Formula; Space group; Case; measured; Theory; Remark; Result
Sn; P63/mmc; -; -; SCAN; -; D(E) averaged from about 0.4 eV below to about 0.4 eV above EF 0.090 states/eV per atom
MoSiC2; P3m1; As substitutional on C (next to 4 Mo), 1 in 16; -; revPBE; -; D(E) averaged from about 0.4 eV below to about 0.4 eV above EF 0.383 states/eV per atom
GeSb2SeTe3; -; I substitutional on Te (next to 3 Ge) in a sheet, 1 in 12; -; DFT-LDA; doubtful; vacuum work function 3.93 eV
Hg5SSe4; R3m; -; -; DFT (PBEsol); -; mean atomic volume 28.3 A^3/atom
L10 NiPt; P4/mmm; -; NiPt (disordered, Fm-3m): saturation moment per atom = 0.25 μB (disordered, vibrating sample magnetometer); AM05; -; magnetic moment per atom 0.52 Bohr magnetons per atom
Si3CGe2(100); Imm2; 5.5 Å film; -; DFT-LDA; doubtful: it includes the strain energy of another functional's geometry; surface energy per unit area 1.39 J/m^2
TaNbN; P31m; -; -; DFT (PBE); -; calculated E_gap 0.00 eV
CoAgCu2(11-20); P-6m2; 7.8 Å film; -; DFT (PBEsol); -; calculated E_gap 0.00 eV